PET-OMAD-S (machine-learned potential) gives Pt₅AlGe (P4/mmm, no. 123) (fixed Pt₅InGe cell) a bulk modulus of 165 GPa. GGA-PBEsol predicts that ZnInAsSe (R3m, no. 160) has a bulk modulus of 58 GPa. PET-MAD-S 1.6 (machine-learned potential) predicts that ZnTiBr6 (Fm-3m) has a bulk modulus of 37 GPa. HSE predicts that ZrNiGa (P63/mmc) has a bulk modulus of 143 GPa. r²SCAN gives SrN₆ (P2₁/m, no. 11) a bulk modulus of 46 GPa. In experiments on SrN6 (Fddd), the bulk modulus is 26 GPa. PET-OMat-S (machine-learned potential) gives K3Ag2AuAs2 (P1) a bulk modulus of 22 GPa. DFT-LDA predicts that PtTe₂ (Pa3̄, no. 205) has a bulk modulus of 110 GPa. rVV10 gives C₅H₈Cl₈V₂O₅ (P2₁/c, no. 14) a bulk modulus of 13 GPa. CHGNet 0.3.0 (machine-learned potential) gives Ba₃SrNi₂As₂O₁₂ (P4̄m2, no. 115) a bulk modulus of 146 GPa. HSE gives Hf₃Pt (Pm3̄n, no. 223) a bulk modulus of 150 GPa. PET-OMat-S (machine-learned potential) gives Sc6ZnSe2 (P-62m) a bulk modulus of 73 GPa. MACE-MPA-0 (machine-learned potential) predicts that B2 NiTi (Pm3̄m, no. 221) has a bulk modulus of 139 GPa. In experiments on it, the bulk modulus is 140 GPa (B2).